Compound; Symmetry; Case; Theory; Remark; Result
GaAs; -; beryllium–vacancy defect pair (Be_Ga–V_As), charge +2, C3v symmetry, local vibrational mode: the highest of 2, 2-fold degenerate; PBEsol at r²SCAN's lattice; -; harmonic wavenumber (64-site cell, one k-point) 567 cm-1
monoclinic HfO2; P21/c; Lu on Hf's site next to Ti on Hf's site, charge +1, spin 1, about C1 symmetry, nucleus: Hf with 7 O at 2.03 to 2.21 Å, 4.46 Å from the atom with the most spin; DFT-HSE06; -; "net spin on the atom (in its Voronoi cell) -0.015 electrons; net s spin on the atom (in its PAW sphere) -0.001 electrons; net p spin on the atom (in its PAW sphere) -0.001 electrons; net d spin on the atom (in its PAW sphere) -0.015 electrons"
F-43m BAs host with oxygen incorporated at 1.56% of the arsenic lattice positions (5.7×10²⁰ cm⁻³); -; periodic dopants (q = 0, site sym. mm2), undoped r2SCAN cell, w/o SOC; DFT-r2SCAN; "not checked against measurements; another form is close in energy, and other methods may prefer it"; "shift of the valence band edge on doping (aligned at the host's cores) -0.037 eV; spectral weight kept by the valence band edge 83 %; share of the valence band edge on O 1.4 %; spin splitting of the valence band edge (minority minus majority) -0.011 eV"
amorphous In-Ga-O with In:Ga = 1:1; -; "O atom (bonded to 1 In and 2 Ga; 2.74 Å from the defect) at an O vacancy holding one H (charge -1; as H on metal; the missing O was bonded to 2 In and 2 Ga; nearest metals Ga at 2.3 Å, In at 2.3 Å, Ga at 2.5 Å, In at 2.7 Å and Ga at 2.8 Å)"; DFT-r2SCAN; "not checked against measurements; a learned potential made the glass; it may ionize in a larger cell; metals trap two of the electrons, and in HSE06 such forms are almost never as stable as charge +1; without the cell's charged background, about 0.2 eV higher per unit of positive charge; with the core hole its sign may differ"; "initial-state O 1s binding-energy shift (relative to its element's mean in the defect-free film) -0.20 eV; initial-state O 1s binding-energy shift (relative to the same atom without the defect) -0.17 eV"
the reaction Al(Me-amd)(C2H5)2* → Al(C2H5)2* + Me-amd* on Al/Cu-terminated θ-CuAl2(101); -; Me-amd: N,N'-dimethylacetamidinate; r²SCAN+rVV10//rev-vdW-DF2; "the same calculation in rev-vdW-DF2 missed its lab check; the top lies below the separated reactants or products"; "activation barrier from the adsorbed reactant 0.13 eV; energy of the transition state relative to the gas-phase reactant -1.56 eV"
Si3N4/GaN system (polar GaN orientations); -; "interstitial H (charge +1; 5.2 Å into the GaN from the interface at the N face (000-1) of GaN; nearest its centre are H at 0.0 Å, N at 1.0 Å and Ga at 1.9 Å) in a stack"; PBEsol on HSE06 geometries; "atoms' shifts narrowly missed their lab check; one small model of the interface"; "initial-state N 1s binding-energy shift caused by the defect (one atom 3.4 Å from the defect's centre) 0.36 eV; initial-state Ga 2p binding-energy shift caused by the defect (one atom 3.4 Å from the defect's centre) 0.40 eV; initial-state N 1s binding-energy shift caused by the defect (one atom 3.5 Å from the defect's centre) 0.36 eV"
C; Fd-3m; S on C's site, charge +1, spin 1/2, about C3v symmetry, nucleus: C with 4 C at 1.53 to 1.56 Å, 2.45 Å from the atom with the most spin, mean of 3 alike; r²SCAN on HSE06 geometries; in a test radical the isotropic part was over 25% off the all-electron value; "isotropic ¹³C hyperfine coupling a 41.4 MHz; axial ¹³C hyperfine coupling b (A∥ = a + 2b) 1.04 MHz"
gaseous Ru(C2H4); -; name: (ethylene)ruthenium; G0W0@ωB97X-D3(BJ)//ωB97X-D3(BJ); not checked against measurements; "binding energy of occupied level 13 (counted from the highest, with levels of like energy grouped) 18.8 eV; binding energy of occupied level 14 (counted from the highest, with levels of like energy grouped) 23.2 eV"